First-principles data

Pd8AuZn2 (C2/m, monoclinic) / r²SCAN / unscreened plasma energy of free electrons 4.18 eV / least unscreened plasma energy over polarisations 3.91 eV / plasmonic quality −ε1/ε2 at 633 nm 0.54 / sunlight absorbed by an opaque piece 32 % / daylight through a 10 nm film 26 % / width of hyperbolic range 0.00 eV
Pd5Si (Cmcm, orthorhombic) / r²SCAN / unscreened plasma energy of free electrons 4.39 eV / least unscreened plasma energy over polarisations 4.12 eV / plasmonic quality −ε1/ε2 at 633 nm 0.49 / sunlight absorbed by an opaque piece 34 % / daylight through a 10 nm film 26 % / width of hyperbolic range 0.00 eV
CoPtP (F-43m, cubic) / r²SCAN / unscreened plasma energy of free electrons 4.91 eV / lowest plasmon 22.14 eV / plasmonic quality −ε1/ε2 at 633 nm 0.02 / sunlight absorbed by an opaque piece 43 % / daylight through a 10 nm film 22 % / mean interband ε2 from 800 to 2500 nm 22
AgTi2S4 (Fd-3m) / r²SCAN / unscreened plasma energy of free electrons 1.82 eV / lowest plasmon 18.88 eV / sunlight absorbed by an opaque piece 67 % / daylight through a 10 nm film 44 % / mean interband ε2 from 800 to 2500 nm 7.7
TlCu3Te3 (R-3) / r²SCAN+rVV10 / unscreened plasma energy of free electrons 2.79 eV / least unscreened plasma energy over polarisations 1.80 eV / lowest plasmon 13.17 eV / sunlight absorbed by an opaque piece 56 % / daylight through a 10 nm film 68 % / width of hyperbolic range 0.00 eV
BaAg2BiSb (P4/nmm, tetragonal) / r²SCAN+rVV10 / unscreened plasma energy of free electrons 4.17 eV / least unscreened plasma energy over polarisations 1.35 eV / lowest plasmon 1.67 eV / width of clear window above plasmon 0.00 eV / sunlight absorbed by an opaque piece 50 % / daylight through a 10 nm film 30 %
Ag5Al7 (Pmm2, orthorhombic) / r²SCAN / unscreened plasma energy of free electrons 5.93 eV / least unscreened plasma energy over polarisations 5.64 eV / lowest plasmon 12.99 eV / plasmonic quality −ε1/ε2 at 633 nm 1.1 / sunlight absorbed by an opaque piece 19 % / daylight through a 10 nm film 15 %
Sr2Au6ZnSn (C2/m, monoclinic) / r²SCAN / unscreened plasma energy of free electrons 4.07 eV / least unscreened plasma energy over polarisations 2.94 eV / plasmonic quality −ε1/ε2 at 633 nm 0.74 / sunlight absorbed by an opaque piece 32 % / daylight through a 10 nm film 31 % / width of hyperbolic range 0.00 eV
ScCo4Ga3 (P4/mmm, tetragonal) / r²SCAN / unscreened plasma energy of free electrons 3.71 eV / least unscreened plasma energy over polarisations 2.17 eV / lowest plasmon 17.28 eV / sunlight absorbed by an opaque piece 49 % / daylight through a 10 nm film 24 % / width of hyperbolic range 0.00 eV
Ta5NbRh2 (P-4m2) / r²SCAN / unscreened plasma energy of free electrons 3.74 eV / lowest plasmon 10.44 eV / plasmonic quality −ε1/ε2 at 633 nm 0.06 / sunlight absorbed by an opaque piece 34 % / daylight through a 10 nm film 10 % / width of hyperbolic range 0.00 eV
Zr2Pd2Cu2InAl (P-4m2, tetragonal) / r²SCAN / unscreened plasma energy of free electrons 3.67 eV / least unscreened plasma energy over polarisations 3.55 eV / lowest plasmon 13.79 eV / plasmonic quality −ε1/ε2 at 633 nm 0.01 / sunlight absorbed by an opaque piece 49 % / daylight through a 10 nm film 36 %
Ti2NbNi2Zn2 (R-3m, rhombohedral) / r²SCAN / unscreened plasma energy of free electrons 3.52 eV / least unscreened plasma energy over polarisations 3.44 eV / lowest plasmon 13.96 eV / sunlight absorbed by an opaque piece 41 % / daylight through a 10 nm film 22 % / width of hyperbolic range 0.00 eV
Ti3NbAl3 (P63/m) / r²SCAN / unscreened plasma energy of free electrons 1.99 eV / least unscreened plasma energy over polarisations 1.87 eV / lowest plasmon 16.93 eV / sunlight absorbed by an opaque piece 43 % / daylight through a 10 nm film 20 % / width of hyperbolic range 0.00 eV
Ru2Pt (I4/mmm) / r²SCAN / unscreened plasma energy of free electrons 7.78 eV / least unscreened plasma energy over polarisations 5.86 eV / plasmonic quality −ε1/ε2 at 633 nm 0.73 / sunlight absorbed by an opaque piece 21 % / daylight through a 10 nm film 8 % / width of hyperbolic range 0.00 eV
BaCa2Ga2Al2 (R-3m, rhombohedral) / r²SCAN / unscreened plasma energy of free electrons 2.92 eV / least unscreened plasma energy over polarisations 2.27 eV / lowest plasmon 11.27 eV / sunlight absorbed by an opaque piece 51 % / daylight through a 10 nm film 18 % / width of hyperbolic range 0.00 eV
Sc2Ni2Ge (Immm, orthorhombic) / r²SCAN / unscreened plasma energy of free electrons 4.16 eV / least unscreened plasma energy over polarisations 2.44 eV / lowest plasmon 14.86 eV / sunlight absorbed by an opaque piece 45 % / daylight through a 10 nm film 27 % / width of hyperbolic range 0.00 eV
Y2ScIn2 (P4/mbm, tetragonal) / r²SCAN / unscreened plasma energy of free electrons 1.85 eV / least unscreened plasma energy over polarisations 1.52 eV / lowest plasmon 12.40 eV / plasmonic quality −ε1/ε2 at 633 nm 0.29 / sunlight absorbed by an opaque piece 46 % / daylight through a 10 nm film 42 %
YbSeO4 (Cmcm, orthorhombic) / r²SCAN / unscreened plasma energy of free electrons 0.74 eV / least unscreened plasma energy over polarisations 0.63 eV / lowest plasmon 1.58 eV / width of clear window above plasmon 1.34 eV / sunlight absorbed by an opaque piece 83 % / daylight through a 10 nm film 98 %
Ni4ZnIn (C2/m) / r²SCAN / unscreened plasma energy of free electrons 5.01 eV / least unscreened plasma energy over polarisations 4.81 eV / lowest plasmon 13.63 eV / plasmonic quality −ε1/ε2 at 633 nm 0.43 / sunlight absorbed by an opaque piece 39 % / daylight through a 10 nm film 35 %
TiVSi2As2 (P4mm) / r²SCAN / unscreened plasma energy of free electrons 3.18 eV / least unscreened plasma energy over polarisations 1.83 eV / lowest plasmon 20.00 eV / sunlight absorbed by an opaque piece 49 % / daylight through a 10 nm film 16 % / width of hyperbolic range 0.00 eV
MgZn6Ga2 (Immm, orthorhombic) / r²SCAN / unscreened plasma energy of free electrons 7.80 eV / least unscreened plasma energy over polarisations 7.50 eV / lowest plasmon 12.79 eV / plasmonic quality −ε1/ε2 at 633 nm 1.6 / sunlight absorbed by an opaque piece 15 % / daylight through a 10 nm film 12 %
Li2MgTl (Fm-3m, cubic) / r²SCAN / unscreened plasma energy of free electrons 6.78 eV / lowest plasmon 10.56 eV / sunlight absorbed by an opaque piece 29 % / daylight through a 10 nm film 13 % / mean interband ε2 from 800 to 2500 nm 15
FeRh2Pt (Pmm2, orthorhombic) / r²SCAN / unscreened plasma energy of free electrons 4.81 eV / least unscreened plasma energy over polarisations 4.04 eV / plasmonic quality −ε1/ε2 at 633 nm 0.47 / sunlight absorbed by an opaque piece 27 % / daylight through a 10 nm film 11 % / width of hyperbolic range 0.00 eV
Ag5Zn (R-3c, rhombohedral) / r²SCAN / unscreened plasma energy of free electrons 7.96 eV / least unscreened plasma energy over polarisations 7.84 eV / plasmonic quality −ε1/ε2 at 633 nm 4.5 / sunlight absorbed by an opaque piece 12 % / daylight through a 10 nm film 44 % / width of hyperbolic range 0.00 eV